Crystal	Symmetry	System	Method	Remark	Result
wurtzite ZnO	P63mc, #186	beryllium-vacancy pair (BeZn–VZn), ground-state configuration along the migration path	r2SCAN	a rival form or path lies close; not checked against measurements	lowest principal value of the elastic dipole tensor for q = -2, EF = E_VBM (positive = expansive) -12.6 eV; P2 (principal elastic dipole components ordered P1 ≤ P2 ≤ P3, positive = expansive), q = -2, EF = E_VBM -12.3 eV; largest principal elastic dipole component, q = -2, Fermi level referenced to and set at the VBM (positive sign for lattice dilation) -9.5 eV
Al3Ti	I4/mmm	free-standing 1.58 nm diameter [100] nanowire, D022 structure, 48 atoms per repeat, as Al36Ti12, 300 K, current along the wire	r2SCAN	not checked against measurements; magnetic here, unlike the bulk, perhaps spuriously; functionals differ widely on its moments	G_ball 8.27 G₀; ballistic conductance per unit area 0.326 ×10¹⁵ S/m²; Sharvin conductance per unit area relative to the bulk value 0.592; relative conductivity σ/σ_bulk (constant-τ approximation, same τ for both) 0.281; majority-spin fraction of the ballistic conductance 50 %
As vacancy near the interface of In0.5Ga0.5P strained in-plane to the GaAs(001) lattice	-	7.7 Å inside the GaAs layer from interface no. 1, 4-fold Ga coordination	TASK	one site in one model; the defect moves or rebonds away from this site; not converged with the cell's size; the same calculation in HSE06 missed its lab check	U_eff = E(q+1) + E(q−1) − 2E(q) at q = -1 0.44 eV; U_eff = E(q+1) + E(q−1) − 2E(q) at q = -2 -0.43 eV
Pt(CO)2 adsorbed on Pt(111)	-	-	rev-vdW-DF2	this method missed its lab check	formation energy referenced to solid Pt and gas-phase CH4, H2O and H2 2.76 eV
In-Zn-O in the amorphous phase (In:Zn at. ratio 2:1)	-	metal with a share of the trapped electrons at interstitial H (charge -1; with two electrons trapped on metals)	r2SCAN	such values missed their lab check, which had only other elements; a learned potential made the glass; most sites may ionize in a larger cell; some sites aren't minima in HSE06; most sites include a lasting rearrangement of the glass; most sites are probably less stable than at charge +1	absolute value of C_Q(¹¹⁵In), averaged over 49 In-occupied sites 227 MHz; min. absolute ¹¹⁵In QCC (C_Q, 49 In sites) 81 MHz; max abs(C_Q) for ¹¹⁵In over 49 sites where that atom is In 440 MHz; variability (1 SD) in the magnitude of the ¹¹⁵In QCC (C_Q) across 49 In-occupied sites 88 MHz; mean absolute ¹¹⁵In NQCC (C_Q) for the 10 sites with 3 O in the first coordination shell 271 MHz; mean absolute ¹¹⁵In NQCC (C_Q) for the 32 sites with 4 O in the first coordination shell 227 MHz
aqueous Ga–Sb oxidation reaction between Br2 and the Ga(OH)2(H2O)–SbH2 molecular cluster model of GaSb	-	microsolvated by 3 additional H2O, c(etchant) = 1 mol/L, oxidation in multiple steps	ωB97M-V/SMD//B3LYP-D4	this method missed its lab check; a lower path may exist; a deeper minimum may come first, from which it would be higher; rough, as its top isn't a saddle; the metal has fewer neighbors than in many solids, so may react far more easily than its film; the metal may hold too few waters; ωB97M-V's barriers on metals are below measured ones	electronic part (gas phase) of the Gibbs activation barrier at 25 °C -152.6 kJ mol⁻¹; continuum solvation correction ΔΔG_solv to the free-energy barrier at 25 °C 99.0 kJ mol⁻¹; zero-point vibrational energy (ZPVE) contribution to the Gibbs energy of activation at 25 °C 9.4 kJ mol⁻¹; ΔH_therm contribution to ΔG‡(25 °C) -4.0 kJ mol⁻¹; entropic component of the activation free energy (−TΔS, 25 °C) 64.2 kJ mol⁻¹
amorphous indium gallium zinc oxide with an atomic ratio of In:Ga:Zn = 1:1:4	-	O atom (neighbours Ga at 1.90 Å (which has 4 O), Ga at 1.93 Å (4 O), Zn at 2.04 Å (4 O), In at 2.33 Å (5 O); 3.16 Å from the defect) at an O vacancy (charge 0; the missing O was bonded to 2 In and 2 Zn; nearest metals In at 1.5 Å, Zn at 1.8 Å, Zn at 2.2 Å, Ga at 3.0 Å and In at 3.1 Å), spectrum broadened by 1 eV, photon energies calibrated using the experimental ZnO peak	r2SCAN with a full core hole	such values missed their lab check; a learned potential made the glass	onset energy of the oxygen K-edge NEXAFS spectrum at the 0.25 Mb level 532.68 eV; centroid energy of the O K-edge absorption spectrum between 528 and 548 eV 538.71 eV; X-ray absorption peak energy Ep (O K edge, 1st of 2 peaks) 534.7 eV; O K-edge photoabsorption peak location (no. 2 of 2) 539.3 eV
Lu-doped polar orthorhombic ZrO2 (Pca2₁) with Lu on 6.25% of cation sites and charge-compensating vacancies on 1.56% of O sites	-	(111)-oriented film at 0% epitaxial strain, biaxial, one Zr30Lu2O63 special quasirandom structure, uniform switching through the t-phase	r2SCAN	not checked against measurements	energy barrier to polarisation reversal, ΔEb 31.1 meV per formula unit; energy difference between the reversed and initial states at fixed dopant positions 8.6 meV per formula unit; switched charge density along c divided by two (Ps) 47.1 μC cm⁻²
beta-SiC	-	carbon-site vanadium, charge state +1, 2 unpaired electrons, off-site V resembling a vacancy-interstitial pair	HSE06 (partly with r2SCAN force constants) + T-matrix	not checked against measurements; the defect's scattering is probably a little low; a charged defect's resonance can depend on the cell's size; leaves out scattering by the defect's spin or reorientation	lowest resonant phonon-scattering frequency, sharp or broad, from the scattering phase shifts 3.4 THz
short-circuited metal-insulator-metal stack (metal: Pt(111), insulator: wurtzite AlN(0001))	-	8 cation planes thick, fcc Pt strained to fit the film, abrupt single-domain model, with 1 N added for each outermost cation at its top interface, polarized toward the top interface	HSE06 band edges on the r2SCAN+rVV10 line-up	this method missed its lab check; an electrode reconstructed	n-type Schottky barrier with polarisation pointing away from the interface 3.52 eV; electron Schottky barrier height with polarization pointing toward the interface 2.39 eV; hole barrier Φh at the interface with negative bound polarization charge 2.11 eV; hole injection barrier at the electrode to which the polarization points 3.25 eV
aqueous Si-O bond cleavage of SiF3-OAl(OH)3⁻ (Al silicate cluster model) by HF2⁻	-	extra explicit waters: 3, etchant: 1 M, mechanism: associative	PBE0-D3(BJ)/SMD//B3LYP-D4	this method missed its lab check; continuum solvation is poor at so high a charge; another path, with a much lower barrier, may be taken instead; the metal has fewer neighbors than in many solids, so may react far more easily than its film; the metal may hold too few waters; forms with a further bridge, which can be much lower, were left out	ΔG‡(25 °C, largest rise from reactants or any earlier minimum) 37.6 kJ mol⁻¹; decadic logarithm of the Eyring–Polanyi rate per bond in s⁻¹ at 25 °C with etchant at 1 mol dm⁻³ 6.2
a 5-atom Mg cluster on bare GaAs(110)	-	lowest form found, unreacted with the surface	rev-vdW-DF2	the same calculation in r2SCAN+rVV10 missed its lab check; a cluster changed between flat and heaped in this method; the flat form isn't level	energy gain per atom on clustering of isolated adatoms (positive if clustering is favourable) 0.04 eV; formation energy per metal atom (reference: bulk metal) 0.04 eV; per-atom atomization energy of the supported cluster, to free atoms and the bare surface 1.33 eV; reaction energy for dissociation into adsorbed fragments of 3 and 2 atoms 0.54 eV
polar orthorhombic (Pca21) ZrO2 with Ce on 12.5% of the cation sites	-	ε = 0% (biaxial), (001) film, Zr28Ce4O64 SQS supercell, uniform P reversal, spacer and polar layers trading places	PBEsol	not checked against measurements	energy barrier to polarisation reversal, ΔEb 23.5 meV per formula unit; energy difference between the reversed and initial states at fixed dopant positions 4.8 meV per formula unit; switched charge density along c divided by two (Ps) 47.6 μC cm⁻²
H-Si(100) surface (2×1, 1 H on each dimer atom)	-	etch step (*Si)2(*SiH)SiH + H(g) → (*Si)2SiH2 + *SiH (H• breaking the Si-Si dimer bond; doped with P; P in place of a subsurface Si, two bonds from the site), supercell cross-section 1.18 nm²	HSE06-D3(BJ)//r2SCAN+rVV10	not checked against measurements; a state is metallic, and so sensitive to the k-mesh; its electronic state is in doubt; the radical is already chemically bound	energy change on adsorption of the intact reactant (negative if bound) -1.33 eV
gaseous Cu(nacnac)(OH2)	-	name: aqua(N,N'-dimethyl-2,4-pentanediiminato)copper	binary-encounter-Bethe (BEB) theory on G0W0 levels//ωB97X-D3(BJ)	not checked against measurements	electron-impact ionisation rate coefficient for Maxwellian electrons at kT = 2 eV 2.2e-15 m³/s; electron-impact ionisation rate coefficient for Maxwellian electrons at kT = 3 eV 1.1e-14 m³/s; electron-impact ionisation rate coefficient for Maxwellian electrons at kT = 5 eV 5.4e-14 m³/s; electron-impact ionisation rate coefficient for Maxwellian electrons at kT = 10 eV 2.4e-13 m³/s
tellurobismuthite (Bi2Te3)	-	interstitial platinum (Pt_i)	HSE06	this charge state isn't settled	minimum Pt–Te interatomic distance in charge state +4 2.74 Å; minimum Pt–Te interatomic distance in charge state +3 2.75 Å; minimum Pt–Te interatomic distance in charge state 0 2.56 Å
GaAlSb2 (gallium aluminum antimonide)	P-4m2, #115	gallium-site rhodium (RhGa), ordered phase of the alloy	DD-RSH-CAM	-	minimum Rh–Sb interatomic distance in charge state +1 2.54 Å; off-center displacement of Rh (charge state +1) 0.10 Å; minimum Rh–Sb interatomic distance in charge state 0 2.53 Å; off-center displacement of Rh (charge state 0) 0.28 Å; minimum Rh–Sb interatomic distance in charge state -1 2.60 Å; off-center displacement of Rh (charge state -1) 0.04 Å
a regular Si-O bond near the interface of SiO2 on relaxed Si0.25Ge0.75(001)	-	0.4 Å into the Si0.25Ge0.75 from interface 1, total charge 0, reaction: Si-O + H2 → Si-H + H-O	r2SCAN+rVV10	one path at one site in one model; not checked against measurements	Ea,fwd 2.21 eV
In-Ga-O in the amorphous phase (In:Ga at. ratio 2:1)	-	O atom (bonded to 2 In and 2 Ga; 3.65 Å from the defect) at interstitial H (charge -1; as a hydroxyl; nearest metals Ga at 2.3 Å, Ga at 2.4 Å, In at 2.6 Å, In at 2.8 Å and Ga at 3.0 Å)	LAK on r2SCAN geometries	such values missed their lab check; a learned potential made the glass; it may ionize in a larger cell; metals trap two of the electrons, and in HSE06 such forms are almost never as stable as charge +1; includes a lasting rearrangement of the glass	electric quadrupole coupling constant C_Q of the O-17 nucleus -2.71 MHz
wurtzite GaN	-	boron-indium pair (BGa–InGa), charge 0, C1 symmetry, local vibrational mode: the 5th highest of 7 found about its light atoms, in a phonon gap	r2SCAN	its lab check passed, but had no case like this; the defect has a further local mode, which wasn't calculated	change in harmonic wavenumber when the defect's boron-11 atom is replaced by boron-10 4.4 cm-1
V_O + H near the interface of a-Al2O3 on a-SiO2	-	2.6 Å from interface 1 on the amorphous Al2O3 side	HSE06	one site in one model; a metastable level; the glass itself may hold the carrier; the passivant doesn't stay bonded at the defect; this method missed its lab check	Fermi level above the amorphous Al2O3 VBM at which charge states +2 and +1 have equal formation energy 0.90 eV
bare Ir(111)	-	band of the symmetric N-H stretch of NH2 bonded to two Ir (2 modes per cell) at the reacting site after the step N2H4 → NH2* + NH2* (N2H4 dissociates at its N-N bond), 1.0 nm² cell	rev-vdW-DF2	not checked against measurements; the product may have lower forms	IR intensity per cell with the field normal to the surface 0.4 km/mol
Ru substituting for Si at the coincidence interface of tetragonal WSi2(110) with Si-terminated 3C-SiC(111)	-	one solute atom per 0.71 nm², matched at 4:9 surface cells, rotated by 0.2°, SiC strained by -1.7% and -2.5%	r2SCAN	this method missed its lab check; an idealized interface, with no sites tried inside the SiC; includes a transfer of charge that parted faces wouldn't have	Rice-Wang embrittlement energy per solute atom, signed negative for embrittlers and positive for cohesion enhancers, solute ending up on the SiC fracture surface 1.38 eV; change in work of separation per unit area, solute on the SiC fracture surface 0.31 J/m²
near-interface N_O in an a-HfO2/a-InGaZn4O7 stack	-	d = 6.5 Å from interface 2 into a-InGaZn4O7, first shell 1 Ga / 1 In / 2 Zn	TASK	one site in one model; the glass itself may hold the carrier; includes a wider rearrangement of the stack; not converged with the cell's size; an unsure charge correction; the same calculation in HSE06 missed its lab check	Fermi level above the amorphous InGaZn4O7 VBM at which charge states +5 and -1 have equal formation energy 0.95 eV